DFT results

PBEsol on r²SCAN+rVV10 geometries gives rutile TiO2 with 2 Al for Ti and 1 O vacancy in 8 formula units (lowest arrangement found, (100) film at -2% biaxial strain, space group P1, the ideal rutile cell's axes) (remark: not checked against measurements) a mean Born effective charge of Al along a of 3.49 e, a mean Born effective charge of Al along b of 3.34 e, a mean Born effective charge of Al along c of 3.50 e, a mean Born effective charge of Ti along a of 5.34 e, a mean Born effective charge of Ti along b of 5.06 e and a mean Born effective charge of Ti along c of 6.42 e.
rev-vdW-DF2 gives adsorbed SiBrI on Si-terminated C54-TiSi₂(111) (remark: some starts fell apart, so it may be short-lived) a shortest bond from adsorbate Si to surface Ti of 2.48 Å, a shortest bond from adsorbate Si to surface Si of 2.54 Å, a Br-Si bond length within the adsorbate of 2.28 Å and a Si-I bond length within the adsorbate of 2.53 Å.
harmonic transition-state theory on optB88-vdW//rev-vdW-DF2 gives the reaction MoCp(CO)2(NO)* → Mo(cyclo[CCHCHCHCH])(CO)2(NO)* + H* on Mo(110) precovered with 1.1 (Cp) per nm² (supercell area of 1.75 nm²) (remark: the same calculation in rev-vdW-DF2 missed its lab check on clean surfaces' barriers; the barrier may be too high, as the path starts above the reactants' lowest state; may be too fast, as any rise to the separated fragments isn't counted) a log10 of the reaction probability per collision from the gas (300 °C, if the layer doesn't block it) of 0.0.
ωB97M-V/SMD//B3LYP-D4 with no outer waters predicts that [Al(HO₂)₂(H₂O)₄]⁺(aq) (octahedral, singlet, ligand bound by 2 O, protonated at O ×2; ligand, in any protonation state: peroxide) has a HOMO energy of -9.982 eV, a LUMO energy (may be a diffuse state) of 0.478 eV, a continuum solvation energy of -359.5 kJ/mol and a dipole moment (about the center of mass) of 8.25 D.
CCSD(T)//PBE0-D3(BJ) gives the gas-phase reaction V(vinyl)4 → VH(vinyl)3 + C2H2 (remark: not checked against measurements) a reaction enthalpy at 298 K of 159.5 kJ/mol.
B2GP-PLYP-D3(BJ)//ωB97X-D3(BJ) gives dissociative electron ionisation of an isolated CH₂BrI molecule into CHBrI⁺, atomic hydrogen and 2 outgoing electrons (remark: this method's mean absolute error is over its lab check's limit) a thermochemical threshold energy at 0 K of 11.87 eV.
RPBE//rev-vdW-DF2 predicts that dissociation of adsorbed SiHF into SiH* and F* on Si-terminated NiSi₂(111) has an activation barrier from the adsorbed reactant of 0.75 eV.
a collision-limit estimate on ωB97M(2)//PBE0-D3(BJ) predicts that the gas-phase reaction [Ag(Me-amd)]2 → 2 Ag(Me-amd) (Me-amd: N,N'-dimethylacetamidinato) (remark: not checked against measurements) has a log10 of an upper bound on the high-pressure rate constant in s⁻¹ (200 °C) of -13.4, a log10 of an upper bound on the high-pressure rate constant in s⁻¹ (300 °C) of -7.4 and a log10 of an upper bound on the high-pressure rate constant in s⁻¹ (400 °C) of -3.1.
PBE0-D3(BJ)//ωB97X-D3(BJ) predicts that gaseous PtCl4 (name: platinum tetrachloride) (remark: not checked against measurements; a ground state's spin is unsure) has an adiabatic ionization energy (the cation is rearranged) of 10.54 eV.
r²SCAN+rVV10 gives one H2O molecule in amorphous Si₄₀O₇₀ (SiOₓ, x = 1.75) (at the bottleneck of one simulation cell, within a ring of 7 Si and 6 O, centered 1.98 Å from the nearest atom of the unperturbed glass, shortest contact H···O 1.80 Å) (remark: the glass is a bond-switching model) a length of the hop over the barrier of 2.8 Å, a largest net move of an atom of the glass in the hop over the barrier of 0.5 Å, a barrier of that single hop from its shallower side (at coarser settings) of 0.16 eV and a barrier of that single hop from its deeper side (at coarser settings) of 0.46 eV.
r²SCAN on HSE06 geometries predicts that a Cl dopant on an O site (Cl_{O}) in baddeleyite (zirconium dioxide) (charge 0, spin 1/2, on the O site with 3 Zr at a mean 2.09 Å, about C1 symmetry, nucleus: O with 4 Zr at 2.15 to 2.28 Å, 3.77 Å from the atom with the most spin) has a quadrupole coupling eQVzz/h of ¹⁷O of -0.41 MHz and a net spin on the atom (in its Voronoi cell) of 0.023 electrons.
r²SCAN gives (Sr, Sn)-codoped w-AlN with Sr on 4.17% and Sn on 4.17% of cation sites (zero external stress, random alloy modelled by one Al₄₄Sr₂Sn₂N₄₈ SQS) (remark: the same calculation in r2SCAN+rVV10 missed its lab check) an electromechanical coupling kt² of 6.6 %.
TASK on r²SCAN+rVV10 geometries predicts that 2H-phase MoS₂ (P63/mmc) with 4.17% Ta-for-Mo substitution (dopant concentration 7.7×10²⁰ cm⁻³) (bulk layered material, ordered neutral dopants, lattice constants fixed at pristine r2SCAN+rVV10 values, SOC neglected) (remark: the same calculation in HSE06 missed its lab check) has an optical effective mass (undoped host with as many holes in jellium) of 0.824 m_e and a unscreened plasma energy (undoped host with as many holes in jellium) of 1.13 eV.
PBE0-D3(BJ)//ωB97X-D3(BJ) gives the gas-phase dissociative electron attachment e⁻ + Zn(CH2SiMe3)Cl → ZnCl⁻ + CH2SiMe3 (remark: not checked against measurements) a thermochemical threshold energy at 0 K of 1.08 eV.
ωB97M-V/SMD//B3LYP-D4 gives the aqueous cleavage of the B-O bond of B(OH)2-OH by H2O2 (keeping its O-O bond) (3 additional explicit water molecules, 1 M etchant, associative mechanism) (remark: this method missed its lab check) a gas-phase electronic part of the Gibbs energy barrier at 25 °C of -46.7 kJ/mol, a continuum solvation part of the Gibbs energy barrier at 25 °C of 51.1 kJ/mol, a zero-point part of the Gibbs energy barrier at 25 °C of 5.2 kJ/mol, a thermal enthalpy part of the Gibbs energy barrier at 25 °C of -3.3 kJ/mol and an entropic (-TΔS) part of the Gibbs energy barrier at 25 °C of 55.7 kJ/mol.
HSE06 gives nickel ad-atom on a free-standing InSe sheet one layer thick (remark: the same atoms are lower as another defect; such sites, shapes and spins missed their lab check) a height of the Ni atom above the sheet's outer atomic plane (charge +1) of 0.21 Å, a Bader charge of the Ni atom (charge +1) of 0.37 e, a distance from the Ni atom to its nearest neighbour, Se (charge 0) of 2.35 Å, a Bader charge of the Ni atom (charge 0) of 0.39 e, a net spin moment (charge -1) of 1 μB and a distance from the Ni atom to its nearest neighbour, Se (charge -1) of 2.37 Å.